DFT results

Formula; Symmetry; Case; Theory; Result
ordered Ba0.5Sr0.5NiO2; C2/m, monoclinic; transition: Néel; r2SCAN linear response; "Curie-Weiss temperature by linear response -891 K; magnon bandwidth by linear response 290 meV; magnon speed by linear response 124.5 km/s"
Ba2NiNbO6; R-3m, rhombohedral; -; r2SCAN+U; formation energy -2.73 eV/atom